5-atom Sn cluster on clean Si(100), p(2×2) asymmetric-dimer reconstruction, unreacted with the surface by r2SCAN+rVV10 (remark: this method missed its lab check; the flat form isn't level) → energy of the heaped or upright form less the flat-lying form 1.48 eV
β-Si3N4, Ga_Si, charge 0, spin 1/2, about Cs symmetry, nucleus: Si with 4 N at 1.72 to 1.77 Å, 1.77 Å from the atom with the most spin, mean of 2 alike by PBEsol on HSE06 geometries (remark: the isotropic part lacks core polarization) → A_iso(²⁹Si) 16.3 MHz, b(²⁹Si) (A∥ = a + 2b) 0.23 MHz
Ru on Ti's site in amorphous Ti42C17N41, mean over sites by r2SCAN meta-GGA (remark: not checked against measurements; a learned potential made the glass) → E_f of the substitutional defect relative to bulk Ru and bulk Ti 3.87 eV
gaseous Pd(allyl)H, name: (allyl)hydridopalladium by binary-encounter-Bethe (BEB) theory on Hartree-Fock orbitals with an ωB97M-V threshold (remark: not checked against measurements; Hartree-Fock's electronic state may differ from DFT's) → peak value of the total electron ionisation cross-section Q_ion 13.1 Å², electron energy E_max at peak ionization cross section 78 eV
otherwise H-terminated GaN(0001) slab with its in-plane lattice constants strained by +1.5%, reaction CH3* + H* → CH4(g) (recombinative desorption) at two neighbouring top atoms (Ga-CH3 and Ga-H), H on three top atoms in four, 1.08 nm² cell by transition-state theory on RPBE//r2SCAN+rVV10 (remark: r2SCAN+rVV10 missed its lab check on barriers) → log10 of the rate constant in s⁻¹ at 700 °C 0.9, log10 of the rate constant in s⁻¹ at 900 °C 3.0, log10 of the rate constant in s⁻¹ at 1100 °C 4.4
amorphous Ga-Zn oxide (Ga:Zn = 5:1), Ga atom (bonded to 5 O; 3.79 Å from the defect) at an O vacancy (charge 0; the missing O was bonded to 2 Ga and 2 Zn; nearest metals Ga at 1.5 Å, Ga at 1.7 Å, Zn at 2.5 Å, Zn at 2.6 Å and Ga at 3.3 Å) by r2SCAN meta-GGA (remark: such values missed their lab check; a learned potential made the glass) → quadrupole interaction constant C_Q of the ⁷¹Ga nucleus 10.4 MHz, quadrupolar asymmetry 0.64
amorphous Ga-Zn oxide (Ga:Zn = 1:2), O atom (neighbours Ga at 1.82 Å (which has 4 O), Zn at 1.92 Å (4 O), Zn at 1.93 Å (4 O); 2.99 Å from the defect) at an O vacancy (charge 0; the missing O was bonded to 4 Zn; nearest metals Zn at 1.5 Å, Zn at 1.5 Å, Zn at 1.8 Å, Ga at 2.9 Å and Zn at 3.0 Å) by r2SCAN ΔSCF (remark: not checked against measurements; a learned potential made the glass) → oxygen 1s core-level binding energy minus its mean value in the film without defects -0.67 eV
two-atom system of uncharged Pd and Ag in free space, lowest electronic state found, relative to the separate atoms by scalar-relativistic PBE0 (remark: not checked against measurements) → two-body interaction energy at 0.8 Å separation 584.9 eV, two-body interaction energy at 0.9 Å separation 356.5 eV, two-body interaction energy at 1 Å separation 227.4 eV, two-body interaction energy at 1.1 Å separation 147.1 eV, two-body interaction energy at 1.2 Å separation 96.33 eV, two-body interaction energy at 1.3 Å separation 62.36 eV
gas-phase protolytic ligand exchange between AlF3 and CH3CH(CH3)OH forming Al(CH3CH(CH3)O)F2 and HF by ωB97M-V//ωB97X-D3(BJ) → ΔHr(T = 298 K) 37.3 kJ/mol, ΔG of reaction at 100 °C and 1 bar 45.8 kJ/mol, ΔG of reaction at 200 °C and 1 bar 48.9 kJ/mol, ΔG of reaction at 300 °C and 1 bar 52.0 kJ/mol, ΔG of reaction at 400 °C and 1 bar 55.2 kJ/mol
organosilicate glass (SiCOH) with one methyl group to three Si (modelled as Si30C10O55H30), reaction Si-CH3 + HCl → Si-Cl + CH4 of one molecule with one Si-CH3 bond, at one 1.83 Å bond picked as typical, with the attacked Si bonded to 3 O and 1 C, and the leaving C to 3 H and 1 Si at angles of 109°, 111° and 112° to the bond by rev-vdW-DF2 on r2SCAN+rVV10 geometries (remark: not checked against measurements; the glass is a bond-switching model) → energy of the unreacted molecule adjacent to the bond vs. the isolated molecule and guest-free glass -0.18 eV
cubic CaF2, Mo_i by DD-RSH-CAM (remark: this charge state isn't settled) → r_min(Mo–F), charge state q = -1 2.25 angstrom, r_min(Mo–F), charge state q = -2 2.32 angstrom
bixbyite In2O3 (Ia-3, no. 206), N_O-C_O associate, charge +3 by r2SCAN meta-GGA (remark: such values missed their lab check) → O 1s initial-state CLS (binding-energy scale, perfect-crystal reference) of one atom at a distance of 2.0 Å from the defect centre 1.08 eV, O 1s initial-state CLS (binding-energy scale, perfect-crystal reference) of one atom at a distance of 2.1 Å from the defect centre 2.61 eV, O 1s initial-state CLS (binding-energy scale, perfect-crystal reference) of one atom at a distance of 2.8 Å from the defect centre 1.25 eV, O 1s initial-state CLS (binding-energy scale, perfect-crystal reference) of one atom at a distance of 3.1 Å from the defect centre 2.67 eV, O 1s initial-state CLS (binding-energy scale, perfect-crystal reference) of one atom at a distance of 3.5 Å from the defect centre 1.22 eV, O 1s initial-state CLS (binding-energy scale, perfect-crystal reference) of one atom at a distance of 3.8 Å from the defect centre 1.07 eV
SiClI2* → SiClI* + I* on the Si-terminated NiSi2(111) surface by rev-vdW-DF2 (remark: this method missed its lab check) → activation barrier relative to the adsorbed reactant 0.52 eV
Zr–O bond cleavage in Zr(OH)2F-OZr(OH)3 (a cluster model of ZrO2) by HF together with H3O⁺ in aqueous solution, 3 further explicit waters, etchant at 1 mol/L, its parts already together, a path on which the metal first binds the new group by ωB97M-V/C-PCM//B3LYP-D4 (remark: this method missed its lab check; the change with temperature is unreliable; the metal has fewer neighbors than in many solids, so may react far more easily than its film; the metal may hold too few waters; ωB97M-V's barriers on metals are below measured ones; forms with a further bridge, which can be much lower, were left out) → log10 of the reaction rate per bond in 1/s from the Eyring equation at 80 °C with the preassociated etchant complex at 1 M 1.6
single Cu adatom at a B-type step on Cu(111) with Ru in every other edge site by transition-state theory on r2SCAN+rVV10 with PBEsol's prefactor (remark: this method missed its lab check on barriers; the added element's arrangement is assumed; only a scale, as the barrier is under 3 kT) → terrace hopping rate per path at 25 °C 2.7e+11 s⁻¹, terrace hopping rate per path at 100 °C 3.9e+11 s⁻¹, terrace hopping rate per path at 250 °C 6.2e+11 s⁻¹, terrace hopping rate per path at 400 °C 7.9e+11 s⁻¹
vapor-phase ligand metathesis of ZrF4 with Si2H6 giving ZrHF3 and SiH3SiH2F by transition-state theory with Eckart tunneling on ωB97M-V//ωB97X-D3(BJ) (remark: not checked against measurements) → log10 rate constant (cm3 molecule-1 s-1, 100 °C, high-P limit) -27.2, log10 rate constant (cm3 molecule-1 s-1, 200 °C, high-P limit) -24.4, log10 rate constant (cm3 molecule-1 s-1, 300 °C, high-P limit) -22.6, log10 rate constant (cm3 molecule-1 s-1, 400 °C, high-P limit) -21.3
clean W(110), pyrrole adsorbed, 1.13 nm² cell by r2SCAN+rVV10 → molecular adsorption energy (negative if bound) -2.74 eV
gas-phase reaction FeF3 → FeF2 + F by a collision-limit estimate on ωB97M-V//PBE0-D3(BJ) (remark: not checked against measurements; unsure, as CCSD(T) disagrees) → log10 of an upper bound on the high-pressure rate constant in s⁻¹ at 200 °C -20.0, log10 of an upper bound on the high-pressure rate constant in s⁻¹ at 300 °C -13.7, log10 of an upper bound on the high-pressure rate constant in s⁻¹ at 400 °C -9.3
amorphous InGaZnO4 with a low mass density of 5.24 g cm⁻³, O atom (bonded to 1 In and 2 Zn; 3.10 Å from the defect) at an O vacancy holding two H (charge 0; as two H on metals; the missing O was bonded to 2 Ga and 1 Zn; nearest metals Zn at 1.7 Å, Ga at 2.0 Å, Ga at 2.7 Å, Zn at 2.8 Å and Zn at 3.5 Å) by r2SCAN meta-GGA (remark: such values missed their lab check; a learned potential made the glass; includes a lasting rearrangement of the glass) → ¹⁷O C_Q 4.01 MHz, quadrupolar asymmetry 0.63
iodine transfer from adsorbed SiBr2I to the Si-terminated (10-11) surface of hexagonal MoSi2 to form adsorbed SiBr2 by RPBE//rev-vdW-DF2 (remark: the surface itself rearranges) → activation barrier relative to the adsorbed reactant 0.08 eV
aqueous conversion of [Zn(NO3)(H2O)5]⁺ (octahedral, singlet, ligand bound by 1 O) to [Zn(NO3)(H2O)4]⁺ (trigonal bipyramidal, singlet, ligand bound by 1 O), balanced by liquid water; ligand, in any protonation state: nitrate by r2SCAN-D4/SMD//B3LYP-D4 with no outer waters (remark: not checked against measurements) → ΔG°(25 °C) 13.0 kJ/mol
OH-terminated amorphous TiO2 (4.1 OH nm⁻²), bis(dimethylamino)dimethylsilane adsorbed, 1.46 nm² cell by r2SCAN+rVV10 (remark: not checked against measurements; one patch of a glass that a learned potential made) → molecular adsorption energy (negative if bound) -1.38 eV
polar orthorhombic (Pca21) Hf0.5Zr0.5O2 with Co on 9.38% of the cation sites and compensating vacancies on 4.69% of the O sites, stress-free, one quasi-random Zr15Hf14Co3O61 cell, single domain, axis 1 the long one and 3 along the polarization as counted from fluorite by r2SCAN+rVV10 (remark: not checked against measurements) → C44 63 GPa, C55 61 GPa, C66 90 GPa
a free-standing (100) film of 2 cation layers cut from polar orthorhombic (Pca21) HfO2, polar axis c, with 2 × (O replaced by 2 F) on each face per 25 Å² cell by HSE06 on r2SCAN+rVV10 geometries (remark: not checked against measurements; rough, as the bare film leaves this phase) → ΔE_rxn per O exchanged for 2 F (clean-slab reference, HF consumed, H2O formed, negative if favored) -1.872 eV